Simulation summary

According to transition-state theory on RPBE with r2SCAN+rVV10's prefactor, an isolated Mn adatom at a close-packed step edge of Cu(100) (remark: the same calculation in r2SCAN+rVV10 missed its lab check on barriers) has a rate per path of hopping on the terrace (25 °C) of 240000 s⁻¹, a rate per path of hopping on the terrace (100 °C) of 6.6e+06 s⁻¹, a rate per path of hopping on the terrace (250 °C) of 2.9e+08 s⁻¹ and a rate per path of hopping on the terrace (400 °C) of 2.3e+09 s⁻¹.